DFT results

Calculations on Bi2OF4 (space group #15) with HSE yield a calculated minimum direct band gap of 5.81 eV. With r²SCAN, we obtain for Sm2B4O9 (space group P-1) a ρ_calc of 5.62 g cm⁻³ and an E_hull (compound itself excluded from the hull) of 2 meV/atom. Calculations on calcite-type zinc(II) carbonate with r²SCAN yield an elastic shear modulus of 58 GPa and an E of 153 GPa. Calculations on Fe_{Y} in Ba3Y2O6 (space group #139) with the study of a defect (r²SCAN, against HSE06's band edges) yield an E_form (mid-gap Fermi level, growth conditions favoring the defect) of 0.39 eV.